GdAgCu4 (F-43m, cubic), substitutional Li on the Cu site (LiCu), 1 of 16 replaced | SevenNet-0 (machine-learned potential) | substitution energy: 0.09 eV
BaHf2O5 (C2/m), Ca substituting for Ba (12-fold site), 1 in 6 | HSE06 hybrid DFT | substitution energy: 0.47 eV
FrMnBr3 (P63/mmc), S substituting for Br, 1 in 18 | r2SCAN meta-GGA (remark: not the ground state) | substitution energy: 1.87 eV
double perovskite Ba2MgTeO6, substitutional Rb on the Ba site (RbBa), 1 of 8 replaced | GGA-PBEsol | substitution energy: 4.77 eV
Na4MoN2O2 (P-1, triclinic), substitutional Cl on the O site (ClO) (4-fold site), 1 of 8 replaced | GGA-PBEsol | substitution energy: 2.67 eV
wurtz-stannite MgCu2SiSe4, substitutional Cl on the Se site (ClSe) (site 1 of 3), 1 of 16 replaced | r²SCAN+rVV10 (remark: doubtful: it includes the strain energy of another functional's geometry) | substitution energy: 0.58 eV
V5Mo3 (P4/mmm, tetragonal), substitutional W on the Mo site (W_Mo) (site 2 of 2), 1 of 12 replaced | vdW-DF3-opt1 (remark: doubtful: it includes the strain energy of another functional's geometry) | substitution energy: 0.10 eV
Ti6GaSi (P-6m2), Al substituting for Si, 1 in 6 | GGA-PBEsol | substitution energy: 0.92 eV
Y2CuZnAs2O2 (P-4m2), Ga substituting for Zn, 1 in 4 | GGA-PBEsol | substitution energy: -0.15 eV
cobalt distannide (CoSn2) (I4/mcm, tetragonal), substitutional Al on the Co site (AlCo), 1 of 8 replaced | GGA-PBEsol | substitution energy: 0.76 eV
InGa6As7 (Imm2), Sb substituting for As (site 4 of 4), 1 in 14 | r2SCAN meta-GGA | substitution energy: 0.59 eV
YCuTe2 (P2/m, monoclinic), substitutional Sb on the Te site (SbTe) (next to 2 Cu), 1 of 16 replaced | PET-MAD-S 1.6+D3(BJ) (machine-learned potential) | substitution energy: 1.30 eV